Within r²SCAN+rVV10, SnPbO2 (space group P4mm) is found to have an excess enthalpy over a mechanical mixture of P4/nmm PbO and P4/nmm SnO of -20.87 meV/atom.